Pd10InHgSe2 (space group I4/mmm)
functional: DFT-PBEsol
formation energy per atom: -0.31 eV/atom